Compound, Space group, Theory, Harmonic mean of the directional hole effective masses [mₑ]
SbSBr, Pnma, r²SCAN+D3(BJ), 0.693